| Crystal | Space group | Functional | Remark | Hole mass (harmonic mean over directions) [m_e] |
|---|---|---|---|---|
| AlBNAs | #160 | WC | doubtful: the gap is so narrow that the bands may be inverted | 0.309 |
| Sr6Ca2N4Se | R3m | DFT-r2SCAN | doubtful | 0.862 |
| LuInOSe2 | P4/nmm | mTASK | doubtful | 0.960 |
| KCsO | P4/nmm | DFT-r2SCAN | doubtful: two programs disagree under PBEsol | 4.021 |